{"formula": "a layer of atomic F on the Si-terminated IrSi(011) surface", "case": "axes b < a < c, 5.1 F atoms/nm²", "xc": "BEEF-vdW on rescaled rev-vdW-DF2 geometries", "remark": "the same calculation in rev-vdW-DF2 missed its lab check on pure metals", "mean adsorption energy per F atom, F taken from gaseous HF minus ½ H2, negative if exothermic [eV]": -1.58}
{"formula": "layer of atomic F on the Si-terminated hexagonal MoSi2(10-11) surface", "case": "5.6 F atoms/nm²", "xc": "r2SCAN+rVV10 on rescaled rev-vdW-DF2 geometries", "remark": "the same calculation in rev-vdW-DF2 missed its lab check on pure metals", "mean adsorption energy per F atom, F taken from gaseous HF minus ½ H2, negative if exothermic [eV]": -1.40}